formula, symmetry, case, experiment, method, result
HFeO2, Pmn21, biaxially strained by +0.8% in the (001) plane, "unstrained HFeO2 (goethite (α), Pnma): density 4.3 g/cm³", GGA-PBEsol, lattice parameter a 2.800 Å; length of lattice vector b 4.237 Å; c-axis length 4.669 Å; ρ_calc 5.327 g cm⁻³; average distance from each atom to its closest neighbor 1.355 Å; shortest center-to-vertex distance in the H coordination polyhedron 1.076 Å
FeTaSe4, P-6m2, -, -, rev-vdW-DF2, lattice parameter a 3.389 Å; c-axis length 12.30 Å; ρ_calc 7.498 g cm⁻³; average distance from each atom to its closest neighbor 2.509 Å
TaNbN2, Pm, -2% uniaxial strain along [100], -, r2SCAN meta-GGA, lattice parameter a 5.116 Å; length of lattice vector b 2.921 Å; c-axis length 9.109 Å; ρ_calc 11.05 g cm⁻³; average distance from each atom to its closest neighbor 2.068 Å; shortest center-to-vertex distance in the Nb coordination polyhedron 2.159 Å
ordered TiNiGe0.5Si1.5, Pm, [100] axis strained uniaxially by -1%, -, GGA-PBE, lattice parameter a 5.852 Å; length of lattice vector b 2.920 Å; c-axis length 6.595 Å; ρ_calc 5.452 g cm⁻³; average distance from each atom to its closest neighbor 2.411 Å; shortest center-to-vertex distance in the Ni coordination polyhedron 2.288 Å
Sr2TiSnO6, P4/mmm, at 2.5 GPa, -, GGA-PBEsol, lattice parameter a 5.596 Å; c-axis length 3.974 Å; ρ_calc 5.841 g cm⁻³; average distance from each atom to its closest neighbor 2.120 Å; shortest center-to-vertex distance in the O coordination polyhedron 1.928 Å; maximum first-shell bond length around oxygen 2.029 Å
CuMnSbO4, Pnma, -, -, PBE+U, lattice parameter a 11.43 Å; length of lattice vector b 6.179 Å; c-axis length 5.461 Å
FeCoP, Amm2, -, -, GGA-PBE, lattice parameter a 3.449 Å; length of lattice vector b 9.891 Å; c-axis length 5.754 Å; ρ_calc 7.397 g cm⁻³; average distance from each atom to its closest neighbor 2.211 Å
PbGe9, Imm2, -, -, GGA-PBE, lattice parameter a 4.154 Å; length of lattice vector b 20.85 Å; c-axis length 5.915 Å; ρ_calc 5.582 g cm⁻³; average distance from each atom to its closest neighbor 2.523 Å; shortest center-to-vertex distance in the Pb coordination polyhedron 2.704 Å